{"compound": "GaAl2B2As5", "space_group": "R3m", "method": "GGA-PBEsol", "lowest optical phonon at the zone centre (negative if imaginary) [cm⁻¹]": 49.61, "mean lattice thermal conductivity at 300 K [W/(m K)]": 23.12, "lattice thermal conductivity across the c axis at 300 K [W/(m K)]": 27.39, "mean lattice thermal conductivity at 300 K with a single isotope of each element [W/(m K)]": 23.50}
{"compound": "Li3NbO4 (trilithium niobate)", "space_group": "I4/mmm", "method": "r²SCAN", "formation energy [eV/atom]": -2.63}